With r2SCAN, we obtain for rhombohedral ZrSi5N8 (#166) a D_calc of 4.416 g/cm3, an average nearest-neighbour interatomic distance of 1.841 Å, a cell parameter a of 5.638 Å, a unit cell dimension c of 14.09 Å and a Si-site bond distance averaged over the first neighbor shell of 1.891 Å.
Calculations on hcp Ti (+1.5% biaxial strain in the (10-10) plane, other dimensions held) with PBEsol yield a resistivity ρ at 300 K of 52.1 micro-ohm cm. In the lab, unstrained Ti (α hcp, P63/mmc) shows a resistivity of 42 μΩ cm.
Calculations on hexagonal intermetallic Ta3Ir2In3 (#189) with vdW-DF-cx yield a density of states N(E) averaged over approximately EF ± 0.2 eV of 0.551 states/eV per atom.
Calculations on monoclinic KZrO3 (potassium zirconium oxide) (#12) with r2SCAN yield a cell parameter a of 11.13 Å, a unit cell dimension b of 4.150 Å, a unit cell dimension c of 7.231 Å, a D_calc of 4.088 g/cm3, an average nearest-neighbour interatomic distance of 2.040 Å and a β (conventional cell) of 119.8 degrees.
Calculations on orthorhombic intermetallic NbW3 (#71) (at 2 GPa) with r2SCAN yield a lowest zone-centre optic mode frequency (negative when imaginary) of 154.9 cm⁻¹.
Calculations on tetragonal YCu5As (yttrium copper arsenide) (#123) with r2SCAN yield a density of states N(E) averaged over approximately EF ± 0.2 eV of 0.407 states/eV per atom.
Calculations on Fe2RuGa3 (P4/mmm) with HSE06 (remark: doubtful: it relaxed to a cell whose proportions differ from the given one's by over 8%) yield an E_form of -0.16 eV per atom.
Calculations on La4SnP (P4/mmm) with PBEsol yield an E_form of -0.70 eV per atom.